Simulation summary

LDA run on 8-formula-unit perovskite BaZrO3 cell containing 1 Y and 1 Nb in place of Zr atoms, lowest-energy config. found, stress = 0, SG P4/m, pseudocubic a ≤ b ≤ c (remark: the same calculation in PBEsol on the r2SCAN+rVV10 structure missed its lab check) finished: high-frequency dielectric constant along a = 4.93, electronic dielectric constant ε_∞ along b = 4.93, high-frequency dielectric constant along c = 5.00
PBEsol on r2SCAN+rVV10 geometries run on BaZrO3 (perovskite, 8 f.u.) with N-for-O substitution (×2) and O vacancy (×1), lowest-energy configuration found, zero stress, space group Pm, pseudocubic axes with a ≤ b ≤ c (remark: this method missed its lab check) finished: high-frequency dielectric constant along a = 5.08, electronic dielectric constant ε_∞ along b = 5.28, high-frequency dielectric constant along c = 5.23